Compound & Symmetry & Theory & Result \\
\hline
monoclinic Cu2GeS3 & - & an optimally tuned hybrid (PBE-based, with a spin-orbit correction) & excess of the minimum direct energy gap over Eg as predicted by the optimally tuned hybrid 0.00 eV \\
tetragonal Hg8Bi & I4/mmm, No. 139 & r2SCAN+rVV10 & D_calc 13.22 g/cm³; cohesive energy 0.89 eV per atom; total DOS at the Fermi energy 0.35 per eV per atom \\